{"formula": "Nb₆Zn₇", "sg": "R3̄m", "xc": "r²SCAN", "formation energy [eV per atom]": -0.20}
{"formula": "BiCuS₂", "sg": "Pnma", "xc": "r2SCAN+rVV10", "formation energy [eV per atom]": -0.37, "experiment": "formation enthalpy = -138.2 kJ/mol (298 K, EMF)"}
{"formula": "breyite (monocalcium silicate)", "xc": "r²SCAN", "formation energy [eV per atom]": -3.26, "experiment": "formation enthalpy = -378.6 kcal/mol (β (wollastonite), 298 K)"}
{"formula": "Sr₅Bi₂Te₂S₆", "sg": "P3̄m1", "xc": "r2SCAN+rVV10", "formation energy [eV per atom]": -1.76}